Calculated properties

Calculations on the (101̄0) surface of BaAuSb (P6₃/mmc) (terminated by half a layer of Ba over AuSb) with r2SCAN+rVV10 yield a surface energy per unit area of 1.0 J/m^2. With r2SCAN meta-GGA, we obtain for the (301) surface of LiRuO₂ (Pnnm) (terminated by half a layer of LiRuO₂ over LiRuO₂) a surface energy per unit area of 1.6 J/m^2. Calculations on the (001) surface of anatase titania (I4₁/amd) (terminated by O over Ti) with r2SCAN meta-GGA yield a surface energy per unit area of 1.2 J/m^2. Measurements on TiO2 (anatase, I41/amd) find a mean surface energy of 0.7 J/m². Calculations on the (210) surface of NbRhP (Pnma) (terminated by P over Nb) with r2SCAN meta-GGA yield a surface energy per unit area of 1.7 J/m^2.